Calculated properties

1. SnSSe (Ima2): MGGAC electron band mass 0.66 mₑ
2. orthorhombic Cl1 Ge1 H3 (Cmc2_1), P = 4 GPa: MS0 electron band mass 0.51 mₑ
3. rhombohedral Br3 Ge1 H4 N1 (R3): OFR2 electron band mass 0.71 mₑ
4. triclinic C8H12P4 (P-1): rVV10 electron band mass 1.65 mₑ
5. Sr3Pb5O8 (I4mm), on the lattice of Ba3Pb5O8: DFT-r2SCAN electron band mass 0.95 mₑ
6. C5FeO5 (C2/c): rVV10 electron band mass 4.64 mₑ
7. rhombohedral Ga2 Se6 Zn3 (R3): DFT-r2SCAN electron band mass 0.18 mₑ
8. orthorhombic Cs2 Hf1 Na2 Se4 (C222), at the lattice parameters of Cs2Ag2HfSe4: DFT-r2SCAN electron band mass 0.84 mₑ
9. monoclinic Cu2 Ga2 S5 Zn1 (Cm): SG4 electron band mass 0.14 mₑ
10. triclinic C12H10Cl2CdN2O4 (P-1): HSE06+D3(BJ) (remark: doubtful) electron band mass 6.00 mₑ
11. rhombohedral Hg1 K1 N3 O6 (R3): PBEsol+U electron band mass 0.44 mₑ
12. SnF4 (C2/c): vdW-DF-cx electron band mass 0.43 mₑ